First-principles data

the surface reaction CH2CO_ads → CH2C_ads + O_ads on single-crystal Ir(211) was studied in r2SCAN+rVV10//rev-vdW-DF2 (remark: not checked against measurements), where its reaction energy at infinite separation of the adsorbed species equals -0.65 eV.

Within rev-vdW-DF2, H–N bond scission in adsorbed NH to give adatoms on Ru(0001) precovered with NH at 9.8 nm⁻² (1.02 nm² cell) (remark: not checked against measurements) is found to have a reaction energy at infinite separation of the adsorbed species of 0.37 eV.

Within RPBE//rev-vdW-DF2, the reaction Ti(CH3)* + H* → Ti* + CH4* on Si-terminated C54-TiSi2(111) (remark: this method puts whole depositions too far uphill) is found to have a reaction energy at infinite separation of the adsorbed species of -0.21 eV.

The reaction [C4H9S]* + Mo(MeCp)(CO)2(NO) → [C4H9S]Mo(MeCp)(CO)(NO)* + CO (Mo(MeCp)(CO)2(NO) = dicarbonyl(methylcyclopentadienyl)(nitrosyl)molybdenum) at a full inhibitor layer of butanethiol (bound by BuSH → C4H9S* + ½ H2; 5.9 per nm²), less one molecule per cell, on Mo(110) (clean surface) (1.54 nm² cell) was studied in r2SCAN+rVV10 (remark: not checked against measurements; other bonds change too), where its ΔE_rxn (separated reactants → adsorbed products) equals -2.42 eV and its ΔE_r for non-interacting reactants going to non-interacting products equals 0.70 eV.

Within r2SCAN+rVV10//rev-vdW-DF2, the reaction N2* → 2 N* on Si-terminated tetragonal MoSi2(112) precovered with 9.7 N per nm² (1.24 nm² cell) (remark: not checked against measurements; the surface itself rearranges; the layer rearranges into a lower form than its reference; the layer has a lower arrangement that the search missed; may include a further rebuilding of the surface) is found to have a reaction energy at infinite separation of the adsorbed species of -1.02 eV.

Within HSE06-D3(BJ)//r2SCAN+rVV10, the reaction O-H* + Hf(NMe2)4 → O-Hf(NMe2)3* + HNMe2 (Hf(NMe2)4 = tetrakis(dimethylamido)hafnium) at a full inhibitor layer of bis(dimethylamino)dimethylsilane (bound by SiMe2(NMe2)2 + H* → SiC4H12N* + C2H7N; 0.7 per nm²) on methylated amorphous SiO2 (a model of SiOCH), with 2.8 Si-CH3 and 1.4 OH per nm² (1.45 nm² cell) (remark: not checked against measurements; one patch of a glass that a learned potential made; the slab may have a lower form) is found to have a ΔE_rxn (separated reactants → adsorbed products) of -1.65 eV and a ΔE_r for non-interacting reactants going to non-interacting products of -0.98 eV.

CHCCC* dissociation into CCC* and CH* on the Al-terminated θ-CuAl2(001) surface was studied in r2SCAN+rVV10//rev-vdW-DF2 (remark: not checked against measurements; the surface itself rearranges), where its reaction energy at infinite separation of the adsorbed species equals 0.20 eV.

The reaction RuCpEt(CO)2 → Ru(C5H5)Et(CO)* + CO (RuCpEt(CO)2 = dicarbonyl(cyclopentadienyl)(ethyl)ruthenium) on hydroxylated monoclinic ZrO2(-111) facet bearing 4.5 bridging OH groups per square nanometer (1.33 nm² cell) was studied in optB88-vdW//r2SCAN+rVV10 (remark: not checked against measurements), where its ΔE_rxn (separated reactants → adsorbed products) equals -0.16 eV, its ΔE_r for non-interacting reactants going to non-interacting products equals 0.36 eV and its reaction energy for desorption of the gaseous product equals 0.53 eV.

Within ωB97M-V//r2SCAN+rVV10, the reaction OH* + aniline → NHPh* + H2O on OH-terminated wurtzite ZnO(0001) with a bridging hydroxyl density of 5.6 nm⁻² (1.08 nm² cell) (remark: not checked against measurements; the polar slab has an unscreened field) is found to have a ΔE_rxn (separated reactants → adsorbed products) of -1.24 eV, a ΔE_r for non-interacting reactants going to non-interacting products of -0.29 eV and a reaction energy for desorption of the gaseous product of 0.94 eV.

The reaction O-H* + O-HfCl3* → (O)2HfCl2* + HCl (later ligand exchange; following O-H* + HfCl4 → O-HfCl3* + HCl; the grafted Hf is bonded to two O and one OH of the surface; one surface proton has also moved) on monoclinic HfO2(001) ALD starting surface with 7.6 bridging hydroxyls (OH) per nm² (1.06 nm² cell) was studied in HSE06-D3(BJ)//r2SCAN+rVV10 (remark: not checked against measurements; may be largely strain), where its overall reaction energy, products separated equals 1.88 eV, its surface reaction energy excluding product desorption equals 1.40 eV and its energy cost of desorbing the gaseous product from the surface equals 0.48 eV.

the reaction N2H4* → NH2NH* + H* on Rh(111) precovered with 2.0 CH2CHCH2 per nm² (1.01 nm² cell) was studied in optB88-vdW//rev-vdW-DF2 (remark: not checked against measurements), where its reaction energy at infinite separation of the adsorbed species equals -0.37 eV.

The reaction RuO4 → RuO4 (which only trades O with the surface, and is left with no bond to it) on a-MoO3 surface (4.1 OH nm⁻²) representing the native oxide of molybdenum (1.46 nm² cell) was studied in rev-vdW-DF2//r2SCAN+rVV10 (remark: not checked against measurements; a product has no bond to the surface, and might desorb; one patch of a glass that a learned potential made), where its ΔE_rxn (separated reactants → adsorbed products) equals -0.35 eV.

Within r2SCAN+rVV10//rev-vdW-DF2, the reaction Ni(Cp)* → Ni(cyclo[CCHCHCHCH])* + H* on Ni/Si-terminated NiSi(010) (axes b < a < c) (remark: this method puts whole depositions too far uphill) is found to have a reaction energy at infinite separation of the adsorbed species of 0.13 eV.

surface decomposition of (CH3)3CN* to CH3C(CH2)(CH3)N* + H* on the Al termination of Al3Ta(110) was studied in RPBE//rev-vdW-DF2 (remark: not checked against measurements), where its reaction energy at infinite separation of the adsorbed species equals 0.98 eV.

The reaction SiH2* → SiH* + H* (decomposition of an adsorbed fragment; the group's H moves to a surface Si atom that is two bonds from its site) bridging the two atoms of one dimer (Si and Si) on Si(001) 2×1 surface without co-adsorbates (2.36 nm² cell) was studied in r2SCAN+rVV10 (remark: not checked against measurements; the path was followed in a higher electronic state), where its reaction energy equals 0.07 eV.

The etch step *AlF2 + *F → AlF3(g) (the Al is an adatom, and takes F from the terrace) on NiAl(110) with 9.7 F per square nanometre adsorbed on its terrace (0.92 nm² cell) was studied in rev-vdW-DF2//r2SCAN+rVV10 (remark: not checked against measurements), where its E(adsorbed product, lowest form found) − E(reactant state) equals -1.02 eV.

the reaction Ti(NH)* → TiN* + H* on N/Ti-terminated TiN(100) was studied in r2SCAN+rVV10//rev-vdW-DF2 (remark: this method puts whole depositions too far uphill), where its reaction energy at infinite separation of the adsorbed species equals 0.46 eV.

The etch step *AuCl + *Cl → AuCl2(g) (the Au is an adatom, and takes Cl from the terrace) on Cl-covered Au(111) (3.4 Cl atoms per nm² on the terrace) (1.16 nm² cell) was studied in r2SCAN+rVV10 (remark: not checked against measurements; the open-shell product is less sure), where its ΔE_rxn including desorption of the products equals 2.29 eV, its desorption energy of the gaseous reaction product equals 2.83 eV and its desorption energy of the gaseous product from its lowest adsorbed form found equals 2.93 eV.

The reaction F* + H* → HF(g) (recombinative desorption) at an atom of a step's edge and the lower terrace's nearest (C-F and Si-H) on stepped (0001) surface of 4H-SiC (bilayer step height), all other surface sites capped by H (2.62 nm² cell) was studied in rev-vdW-DF2//r2SCAN+rVV10 (remark: not checked against measurements), where its overall reaction energy, products separated equals 2.12 eV, its surface reaction energy excluding product desorption equals 1.89 eV and its energy cost of desorbing the gaseous product from the surface equals 0.23 eV.

CH2CCHC* dissociation to CH2CCC* + H* on the CoSi(100) surface exposing both Co and Si was studied in RPBE//rev-vdW-DF2 (remark: not checked against measurements), where its reaction energy at infinite separation of the adsorbed species equals 0.78 eV.

Within HSE06-D3(BJ)//r2SCAN+rVV10, the reaction BuPO3H2* → BuPO3H2 at a full inhibitor layer of butylphosphonic acid (bound by BuPO3H2 + OH* → PC4H10O3* + H2O; 3.4 per nm²) on OH-terminated amorphous TiO2 (4.1 OH nm⁻²) (1.46 nm² cell) (remark: r2SCAN+rVV10 missed its lab check on layers' densities and losses; one patch of a glass that a learned potential made) is found to have an energy of reaction to the adsorbed products of 1.19 eV, a reaction energy after desorption of the gaseous product of 2.86 eV and a reaction energy for desorption of the gaseous product of 1.68 eV.

Within PBE0-D3(BJ) on r2SCAN+rVV10 geometries, the reaction Hf-N + NH3 → Hf-NH2 + H-N of one molecule with one Hf-N bond in glassy Hf2Si2O5N2 (lowest found in a search over such bonds) (remark: the same calculation in r2SCAN+rVV10 missed its lab check on reaction energies; a learned potential made the glass; the search is unsure in glasses with a metal; the attacked bond doesn't fully break) is found to have an energy of the product minus that of the free molecule plus the empty glass of -1.55 eV.

Within optB88-vdW//r2SCAN+rVV10, the reaction N-H* + MoCp2H2 → N-MoH2(C5H5)* + CpH (MoCp2H2 = bis(cyclopentadienyl)dihydridomolybdenum) at a full inhibitor layer of acetylacetone (enol) (bound by Hacac + NH2* → C5H7O2* + NH3; 3.4 per nm²), less one molecule per cell, on a-Si3N4 with 4.3 NH2/nm² and 4.3 NH/nm² (1.16 nm² cell) (remark: not checked against measurements; its edge-sharing tetrahedra may be unusually reactive; one patch of a glass that a learned potential made; the slab has a lower form) is found to have a ΔE_rxn (separated reactants → adsorbed products) of 2.04 eV and a ΔE_r for non-interacting reactants going to non-interacting products of 1.67 eV.

The reaction SiMe2(nOct)(NMe2) → C12H28NSi* + H* (by C-H scission; SiMe2(nOct)(NMe2) = (dimethylamino)dimethyl(octyl)silane) on W(110) (clean surface) (1.48 nm² cell) was studied in RPBE//r2SCAN+rVV10 (remark: not checked against measurements), where its reaction energy to the adsorbed products relative to the separated reactants (annealed surface) equals 0.43 eV.